the gas-phase ion-pair formation e⁻ + ZrBr2 → ZrBr⁺ + Br⁻ + e⁻ / B2GP-PLYP-D3(BJ)//ωB97X-D3(BJ) (remark: not checked against measurements) / 0 K thermochemical threshold energy 7.99 eV
dissociative electron attachment to gas-phase CFClBr2 yielding CFClBr⁻ + Br / B2GP-PLYP-D3(BJ)//ωB97X-D3(BJ) (remark: not checked against measurements) / 0 K thermochemical threshold energy 0.32 eV
gas-phase ion-pair formation e⁻ + RuMe4 → RuMe3⁺ + CH3⁻ + e⁻ / CCSD(T)//ωB97X-D3(BJ) (remark: not checked against measurements) / 0 K thermochemical threshold energy 10.00 eV
gas-phase dissociative ionization e⁻ + TeHMe → TeMe + H⁺ + 2 e⁻ / CCSD(T)//ωB97X-D3(BJ) (remark: not checked against measurements) / 0 K thermochemical threshold energy 16.28 eV
gas-phase ion-pair formation e⁻ + InMe2(OCH2CF3) → InMe2⁺ + OCH2CF3⁻ + e⁻ / B2GP-PLYP-D3(BJ)//ωB97X-D3(BJ) (remark: not checked against measurements) / 0 K thermochemical threshold energy 7.05 eV
dissociative electron attachment to gas-phase GaOF yielding GaO⁻ + F / PBE0-D3(BJ)//ωB97X-D3(BJ) (remark: not checked against measurements) / 0 K thermochemical threshold energy 2.10 eV
gas-phase dissociative ionization e⁻ + C2HF3 → CF2=CH⁺ + F + 2 e⁻, parent molecule: trifluoroethylene / B2GP-PLYP-D3(BJ)//ωB97X-D3(BJ) (remark: this method's mean absolute error is over its lab check's limit; a ground state's spin is unsure) / 0 K thermochemical threshold energy 15.25 eV
gas-phase dissociative electron attachment e⁻ + SiH(OMe) → SiH + OCH3⁻ / r2SCAN-D4//ωB97X-D3(BJ) (remark: not checked against measurements) / 0 K thermochemical threshold energy 3.01 eV
the gas-phase dissociative electron attachment e⁻ + Ga(SiMe3)Cl2 → GaCl2 + SiMe3⁻ / r2SCAN-D4//ωB97X-D3(BJ) (remark: not checked against measurements) / 0 K thermochemical threshold energy 2.28 eV
gas-phase dissociative ionization e⁻ + BMe(OMe)2 → B(OMe)2⁺ + CH3 + 2 e⁻ / r2SCAN-D4//ωB97X-D3(BJ) (remark: not checked against measurements) / 0 K thermochemical threshold energy 10.36 eV
gas-phase CO⁺ formation via e⁻ + FeH2(CO) → FeH2 + CO⁺ + 2e⁻ / B2GP-PLYP-D3(BJ)//ωB97X-D3(BJ) (remark: not checked against measurements; a ground state's spin is unsure) / 0 K thermochemical threshold energy 14.34 eV
gas-phase electron-impact dissociative ionization e + SiClBr3 → SiClBr2⁺ + Br + 2e / ωB97M-V//ωB97X-D3(BJ) (remark: not checked against measurements) / 0 K thermochemical threshold energy 11.40 eV
gas-phase ion-pair formation e⁻ + Ru(PMe3) → Ru⁻ + PMe3⁺ + e⁻ / CCSD(T)//ωB97X-D3(BJ) (remark: not checked against measurements; an atom's spin-orbit lowering may be too small) / 0 K thermochemical threshold energy 8.43 eV
gas-phase electron-impact dissociative ionization RuCl(CO)4 + e⁻ → Cl⁺ + Ru(CO)4 + 2e⁻ / PBE0-D3(BJ)//ωB97X-D3(BJ) (remark: not checked against measurements) / 0 K thermochemical threshold energy 15.81 eV
gas-phase dissociative ionization e⁻ + MoCpF2 → MoF2 + Cp⁺ + 2 e⁻ / B2GP-PLYP-D3(BJ)//ωB97X-D3(BJ) (remark: not checked against measurements; a ground state's spin is unsure) / 0 K thermochemical threshold energy 11.88 eV
electron-induced dipolar dissociation of gaseous ZnCl(NH2) into ZnCl⁺ and NH2⁻ / B2GP-PLYP-D3(BJ)//ωB97X-D3(BJ) (remark: not checked against measurements) / 0 K thermochemical threshold energy 11.73 eV